First-principles data

Compound; System; Theory; Remark; Shortest Ru–Al bond length between adsorbate and surface [Å]; Shortest O–Al bond length between adsorbate and surface [Å]; Shortest C–Al bond length between adsorbate and surface [Å]; r_max(C–C), adsorbate-internal bonds [Å]; Longest Ru-O bond length in the adsorbate [Å]; Longest C-O bond length in the adsorbate [Å]
Ru(acac)3 adsorbed on Al-terminated RuAl(100) precovered with 14.9 Al per nm²; 1.61 nm² cell, acac: acetylacetonate; rev-vdW-DF2; the layer is metastable; 2.54; 1.78; 2.09; 1.52; 2.26; 1.52